Computed values

Within LDA, AsB₄N₂P [P3m1] is found to have a calculated band gap of 0.0 eV.
CSe₂ (carbon diselenide) [Pbcn] (at 6 GPa) was studied in HSE06+D3(BJ), where its calculated band gap equals 1.2 eV.
Within MN15-L, Hf₂S₅SeTi [P3m1] is found to have a calculated band gap of 0.4 eV.
Co₂PdSn₄ [C2/m] ((100)-plane biaxial strain: -0.8%) was studied in HISS, where its calculated band gap equals 0.0 eV.
Within HSEsol, Al₂AsBN₂ [P3m1] is found to have a calculated band gap of 0.0 eV.
Within r2SCAN, Ag₄SrZn [P-6m2] ((0001)-plane biaxial strain: +2%) is found to have a calculated band gap of 0.0 eV.
Within r2SCAN, Cu₄NiPt₂Rh [I4/mmm] ((001) biaxial strain, ε∥ = -1.5%, ε⊥ = 0) is found to have a calculated band gap of 0.0 eV.
Al₂Mg₃P₄ [C2/c] (at 3 GPa) was studied in r2SCAN, where its calculated band gap equals 1.6 eV.